First-principles data

At the DFT-r2SCAN level, an In atom (with a share of the trapped electrons; neighbours O at 2.13, 2.23, 2.38 and 2.46 Å; nearest metal Ga at 3.14 Å; 3.99 Å from the defect) at interstitial H (charge -1; as a hydroxyl; nearest metals Zn at 2.4 Å, Ga at 2.5 Å, In at 2.6 Å, In at 2.7 Å and Zn at 3.0 Å) in InGaZnO₄ quenched into the amorphous state at 3 K ps⁻¹ (remark: such values missed their lab check, which had only other elements; a learned potential made the glass; it may ionize in a larger cell; metals trap two of the electrons, and in HSE06 such forms are almost never as stable as charge +1; includes a lasting rearrangement of the glass) shows a ¹¹⁵In quadrupole coupling C_Q (eQV_zz/h) of -222 MHz and an asymmetry parameter η of the electric field gradient tensor of 0.81.